Simulation summary

Within GGA-PBEsol, ordered AlAs0.875Sb0.125 (C2, #5) is found to have a G_H of 37.84 GPa, an aggregate Young's modulus Y (VRH) of 96.06 GPa, a Hill-averaged Poisson ratio of 0.269 and a theoretical Vickers hardness (H_v, empirical model) of 5.714 GPa.
Within TPSS, Sb2SSeI2 (Pmn21, #31) is found to have a theoretical widest band gap in the vicinity of the Fermi level of 1.516 eV and a theoretical gap between the highest occupied and lowest unoccupied levels of 1.516 eV.
Mg3CdZn2O6 (P3m1) was studied in LDA, where its enthalpy of formation equals -2.25 eV per atom.
Neutral W on the Ta site (site 2 of 2) in Ta2WC3 (P21/m, #11) (supercell size: 24 atoms) was studied in r2SCAN+SOC, where its DOS near E_F (about ±0.4 eV) equals 0.385 states/eV per atom.
Within GGA-PBEsol, Ag3Ir (Pm-3m, #221) (remark: doubtful: it includes the strain energy of another functional's geometry) is found to have a ΔH_mix from the Fm-3m end members Ir and Ag of 427.6 meV atom⁻¹.
O substituting for N (site 4 of 4) in Sc5Al2N7 (R-3m, #166) (dopant: O, 4.76%) was studied in GGA-PBE, where its length of lattice vector a equals 3.111 Å, its cell length c equals 53.47 Å, its mean dopant–neighbour distance over the 6 closest atoms equals 2.233 Å and its change in average atomic volume equals 0.033 %.
Within r²SCAN, wurtzite magnesium telluride (11-20) (film 9.2 angstroms in thickness) is found to have an EA of 2.95 eV.
ZrSiC2 (Pmc21, #26) was studied in GGA-PBE, where its theoretical bandgap energy equals 0.00 eV.
Within GGA-PBE, Au2Ge2Te5 (11-20) (P-3m1, #164) (film 8.4 angstroms in thickness) is found to have a nearest-neighbor distance averaged over all atoms of 2.748 Å, a slab thickness between the outermost nuclei of 6.662 Å and a shortest interatomic contact of 2.661 Å.
Si substituting for Ga (site 3 of 3) in Ti3Mo3Ga4 (Amm2, #38) (dopant: Si, 25%) was studied in GGA-PBEsol, where its DOS near E_F (about ±0.4 eV) equals 0.461 states/eV per atom.
Within GGA-PBE, ordered Hf0.5Zr0.5N (P-6m2, #187) is found to have a DOS near E_F (about ±0.2 eV) of 0.256 states/eV per atom.
Within AM05, BaAg2SnSe4 (010) (I222, #23) (film 3.7 angstroms in thickness) is found to have a theoretical lowest direct band-gap energy E_dir of 2.115 eV.
The (100) surface of KAlF4 (I-4m2) (11.0 Å film) was studied in GGA-PBEsol, where its surface energy per unit area equals 0.18 J/m².
Within PET-MAD-S 1.6 (machine-learned potential), zinc-blende CdTe (F-43m) is found to have a longitudinal sound speed in the polycrystalline material of 2.948 km s⁻¹, a polycrystalline shear wave velocity of 1.272 km s⁻¹ and a θ_D from the mean sound velocity of 130.5 K. In the lab, it shows a longitudinal speed of sound of 3.35 km/s (zincblende), a transverse speed of sound of 1.7 km/s (zincblende, 300 K) and a Debye temperature of 160 K (calorimetric, limit T to 0 K).
Sr2PdPt3 (R-3m, #166) was studied in r²SCAN, where its enthalpy of formation equals -0.88 eV per atom.
Within rVV10, neutral W on the Te site (site 5 of 6) in a sheet of ordered W0.25Mo0.75Se0.5Te1.5 (supercell size: 24 atoms) (remark: doubtful) is found to have a workfunction of 5.01 eV.